Calculated properties

Q: What does DD-PBE0 on HSE06 geometries give for a Ni interstitial in corundum (aluminum(III) oxide) (charge +1, spin 1/2, about Ci symmetry, nucleus: Ni with 6 O at 2.01 to 2.13 Å and 2 Al at 2.18 Å, part of the defect and with the most spin)?
A: The net unpaired spin inside the atomic Voronoi polyhedron is 0.919 electrons.

Q: What does rev-vdW-DF2 give for the band of the O-H stretch of hydrogen-bonded OH bonded to Si and Ta (one mode per cell) at the reacting site before the step Ta-O-H* + HfCl4 → Ta-O-HfCl3* + HCl (earlier: TaCl5 binds at O-H and loses Cl as HCl, then H2O replaces the grafted group's Cl with OH, releasing HCl (four times)) on α-cristobalite SiO2(101) with 4.9 single silanols per nm² (1.6 nm² cell) (remark: not checked against measurements)?
A: The out-of-plane IR intensity per cell is 130 km/mol.

Task: estimate the PBEsol on HSE06 geometries result for the Ta-Y pair (Ta_Hf–Y_Hf) in baddeleyite-type hafnium(IV) oxide (charge -1, spin 1/2, about C1 symmetry, nucleus: Ta with 7 O at 2.00 to 2.24 Å, part of the defect and with the most spin) (remark: transition-metal guests' couplings missed their lab check; much of the isotropic part may be the PAW potential's error; the PAW potential made test molecules' isotropic parts too large; the orbital term is left out, and may be large; the isotropic part lacks core polarization).
Answer: isotropic hyperfine coupling constant of ¹⁸¹Ta -266 MHz

Q: What does r²SCAN give for Ar diffusion along the Σ5 (210)[001] symmetric tilt grain boundary in fcc Rh (remark: this method missed its lab check)?
A: The segregation energy from the energetically most favorable site in bulk rhodium (negative if exothermic) is -2.33 eV.

Q: What does DD-r²SCAN + one-dimensional multiphonon theory with HSE06 coupling give for As on Zr's site in monoclinic ZrO2 (P21/c) (net spin 0 μB at charge +1 and 1 μB at charge 0) (remark: one charge is never the lowest (negative U); one vibration describes it poorly; the carrier changes its orbital on the way; from an extrapolated curve; other routes probably dominate; near or past the s-wave limit, so it only shows fast capture; such values missed their lab check badly, and real capture can be far faster)?
A: The direct multiphonon electron capture cross-section at 300 K, charge state +1 is 5.2e-15 cm².

Q: What does harmonic transition-state theory on r²SCAN+rVV10//rev-vdW-DF2 give for CH₃OH(ads) → CH₂OH(ads) + H(ads) on Ir(111) at a CO precoverage of 3.9 nm⁻² (A = 1.03 nm²) (remark: the same calculation in rev-vdW-DF2 missed its lab check on clean surfaces' barriers; any barrier to entering the layer is left out)?
A: The log10 of the reactive sticking coefficient at 300 °C, neglecting site blocking by the layer is -3.7.

Task: estimate the rev-vdW-DF2 result for the band of the antisymmetric deformation of CH3 bonded to Al and Mo (mixed with the antisymmetric deformation of CH3 bonded to Al; the higher in wavenumber of 2 such; one mode per cell) at the reacting site after the step AlMe3 → AlMe2* + Me* on Mo(110) with no preadsorbed species (simulation cell of 1.1 nm²) (remark: such values missed their lab check in r2SCAN+rVV10; the product may have lower forms).
Answer: harmonic vibrational wavenumber ν̃ 1381 cm^-1

Q: What does transition-state theory on RPBE with r²SCAN+rVV10's prefactor give for a magnesium adatom on gold (111) (remark: the same calculation in r2SCAN+rVV10 missed its lab check on barriers; the prefactor is assumed, and may be tenfold off)?
A: The rate constant kex(25 °C) per path for exchange with a surface atom is 2.2e+07 s⁻¹, the rate constant kex(100 °C) per path for exchange with a surface atom is 2.3e+08 s⁻¹, the rate constant kex(250 °C) per path for exchange with a surface atom is 3.5e+09 s⁻¹ and the rate constant kex(400 °C) per path for exchange with a surface atom is 1.6e+10 s⁻¹.

Task: estimate the r²SCAN on r²SCAN+rVV10 geometries result for one N2 molecule in amorphous TiO2 (at one cell's bottleneck, centred 1.57 Å from the nearest atom of the undisturbed glass, closest contact N to O 2.17 Å) (remark: not checked against measurements; a learned potential made the glass; bonds of the glass change; the gas only turns or shifts at the saddle; the barrier is only a lower bound for its path; a lower path may be missing).
Answer: overall permeation barrier along the optimal minimum-energy path (MEP) through the glass, referenced to the isolated gas species 4.70 eV and diffusion activation energy ED (maximum along the most favourable pathway through the glass, measured from the most stable site) 3.56 eV

Task: estimate the optB86b-vdW result for a bilayer of GaSe-type Ga2SSe (Se-Ga-Ga-S from the bottom) on GaS sliding from AbbA BccB to AbbA CaaC stacking (stacking sequence read from the bottom up, capital letters denote anions, lattice-matched by strain) (remark: not checked against measurements).
Answer: lattice constant 3.636 angstrom, change in electrostatic potential difference across the slab (vacuum above minus vacuum below) 37.3 mV and 2D switchable OOP polarization (half the absolute change in dipole moment per area) 0.165 pC/m

Q: What does ωB97M-V/C-PCM//B3LYP-D4 give for the aqueous cleavage of the Zr-O bond of Zr(OH)3-OZr(OH)3 (a cluster model of ZrO2) by H2SO4 (3 further explicit waters, etchant at 1 mol/L, its parts already together, a path on which the metal first binds the new group) (remark: this method missed its lab check; the metal has fewer neighbors than in many solids, so may react far more easily than its film; the metal may hold too few waters; ωB97M-V's barriers on metals are below measured ones; forms with a further bridge, which can be much lower, were left out)?
A: The overall free-energy barrier ΔG‡ (25 °C, largest climb from the reactants or any earlier minimum) is 68.4 kJ mol⁻¹ and the lg(k/s⁻¹) per bond from Eyring theory at 25 °C and c(preassociated etchant) = 1 mol/L is 0.8.

Q: What does DD-PBE0 on HSE06 geometries give for the Be-Sc pair (Be_Si–Sc_Si) in 4H-carborundum (4H polytype, charge 0, spin 1/2, on the quasi-cubic site of Si and the quasi-cubic site of Si, about C1 symmetry, nucleus: C with 1 C at 1.50 Å, 1 Be at 1.89 Å, 2 Si at 1.95 Å and 1 Sc at 2.40 Å, 1.5 Å from the atom with the most spin)?
A: The isotropic ¹³C hyperfine coupling constant is 22.3 MHz, the ¹³C anisotropic hyperfine parameter b (A∥ = a + 2b) is 22.3 MHz and the net unpaired spin inside the atomic Voronoi polyhedron is 0.228 electrons.

Q: What does LAK on r²SCAN geometries give for an O atom (bonded to 3 In and 1 Ga; 2.87 Å from the defect) at an O vacancy (charge 0; the missing O was bonded to 1 In, 1 Ga and 1 Zn; nearest metals Zn at 1.5 Å, In at 1.6 Å, Ga at 2.6 Å, Ga at 3.3 Å and In at 3.7 Å) in amorphous InGaZnO₄ quenched at 3 K/ps (remark: such values missed their lab check; a learned potential made the glass)?
A: The NQCC C_Q for ¹⁷O is 1.50 MHz.

Q: What does ωB97M-V//ωB97X-D3(BJ) give for the gas-phase dissociative ionization e⁻ + B(NH2)(NHtBu)2 → B(NHtBu)2⁺ + NH2 + 2 e⁻ (remark: not checked against measurements)?
A: The 0 K thermochemical threshold energy is 9.93 eV.

Q: What does PBE0-D3(BJ)//ωB97X-D3(BJ) give for the reactant complex of the gas-phase abstraction Ru(C2H5)Cp(CO)2 + Cl → Ru(CH3CH)Cp(CO)2 + HCl (spin multiplicity 2) (remark: not checked against measurements)?
A: The H − H(separated reactants) at 298 K is -90.3 kJ mol⁻¹.

Q: What does r²SCAN give for Re at the coincidence interface of Mo(110) with Ti(0001) (one solute atom per 1.05 nm², matched at 15:14 surface cells, rotated by 0.4°, Ti strained by 1.4% and -0.6%) (remark: not checked against measurements; an idealized interface, with no sites tried inside the Ti; the partner has distorted; a lower, rearranged form isn't counted; may depend strongly on the coverage)?
A: The energy change on moving the solute from a substitutional site in bulk Mo to the most stable segregation site is -1.52 eV.